BBaBiO₄ (Pnma) by r2SCAN+rVV10 → density 6.63 g/cm³, energy relative to competing phases -14 meV/atom, cohesive energy per atom 5.66 eV per atom
Ba₃Ga₃O₁₄Si₂Ta (P321) by Boltzmann equation in r2SCAN → coherence fraction κ_C/(κ_P + κ_C) at 300 K from r2SCAN BTE calculations 12.76 %, lattice thermal conductivity anisotropy ratio κ_max/κ_min at 300 K (BTE, r2SCAN) 1.50, minimum over directions of the r2SCAN lattice thermal conductivity (LTC) at 300 K 2.52 W/m·K, r2SCAN BTE mode-averaged phonon linewidth normalized by frequency at 300 K 2.37 %, lattice thermal conductivity (κ_xx + κ_yy + κ_zz)/3 at 300 K (r2SCAN, BTE) 2.95 W/m·K
O₄Rb₂W (C2/m), (001) slab by r2SCAN+rVV10 → ionization potential 6.66 eV
CGaTi₃ (Cmcm), (011) slab by r2SCAN → surface energy γ 2.16 J/m^2
GaO₆TeY (P3̄1c) by Boltzmann equation in r2SCAN → coherence fraction κ_C/(κ_P + κ_C) at 300 K from r2SCAN BTE calculations 3.71 %, lattice thermal conductivity anisotropy ratio κ_max/κ_min at 300 K (BTE, r2SCAN) 1.27, lattice thermal conductivity along the least conductive direction at 300 K (BTE, r2SCAN) 9.16 W/m·K, r2SCAN BTE mode-averaged phonon linewidth normalized by frequency at 300 K 1.24 %, mean phonon thermal conductivity at 300 K calculated with the r2SCAN functional 10.8 W/m·K
Sc₂SnTe₄ (R3̄m) by r2SCAN+rVV10 → cell volume per atom 30.7 Å³ per atom
BaIn2Te4 (Cccm) by Boltzmann equation in r2SCAN+rVV10 → coherence fraction κ_C/(κ_P + κ_C) at 300 K from r2SCAN BTE calculations 4.79 %, lattice thermal conductivity anisotropy ratio κ_max/κ_min at 300 K (BTE, r2SCAN) 1.74, lattice thermal conductivity along the least conductive direction at 300 K (BTE, r2SCAN) 1.15 W/m·K, r2SCAN BTE mode-averaged phonon linewidth normalized by frequency at 300 K 1.68 %, lattice thermal conductivity (κ_xx + κ_yy + κ_zz)/3 at 300 K (r2SCAN, BTE) 1.46 W/m·K
Ag₂CdSiTe₄ (I4̄) by Boltzmann equation in r2SCAN+rVV10 → coherence fraction κ_C/(κ_P + κ_C) at 300 K from r2SCAN BTE calculations 12.57 %, lattice thermal conductivity anisotropy ratio κ_max/κ_min at 300 K (BTE, r2SCAN) 1.13, lattice thermal conductivity along the least conductive direction at 300 K (BTE, r2SCAN) 0.73 W/m·K, r2SCAN BTE mode-averaged phonon linewidth normalized by frequency at 300 K 5.13 %, lattice thermal conductivity (κ_xx + κ_yy + κ_zz)/3 at 300 K (r2SCAN, BTE) 0.80 W/m·K
Cs₂P₂Si (Ibam) by HSE06 → formation energy from the elements -0.55 eV per atom
K₂Mg₂O₇Si₂ (P3̄1m) by r2SCAN → formation energy from the elements -2.82 eV per atom
InPt₂Y₂ (P4/mbm) by the Boltzmann equation for a metal (on r2SCAN's electron-phonon coupling, with PBEsol's spin-orbit correction) → electron λ_mfp (300 K, r2SCAN, any SOC correction applied) 4.3 nm, phonon contribution to the electrical resistivity at 300 K at the r2SCAN level, with any spin-orbit coupling (SOC) correction included 49.41 uOhm cm, r2SCAN resistivity of a square wire of width 8 nm at 300 K, including any spin-orbit correction 45.2 uOhm cm, Drude momentum relaxation time of electrons at 300 K in r2SCAN, with any spin-orbit coupling correction included 6.9 fs, ratio of the resistivity along the least conductive direction to that along the most conductive 1.45, ρ_ph(300 K) along the most conductive axis 39.13 uOhm cm
F₄Hg₃Se (Cc) by perturbation theory (r2SCAN) → high-frequency dielectric constant ε_∞ used in the AMSET calculation 4.3